Calculated properties

Crystal & System & Theory & Remark & Trap energy above the monoclinic HfO$_{2}$ valence band, +2/0 transition [eV] \\
\hline
V_O near the interface of m-HfO$_{2}$ (001) over amorphous SiO$_{2}$ & z = 0.6 Å into a-SiO$_{2}$ (z = 0 at interface 1), bonding neighbors: 1 Hf, 1 Si & r2SCAN & one site in one model; the same calculation in HSE06 missed its lab check & 3.35 \\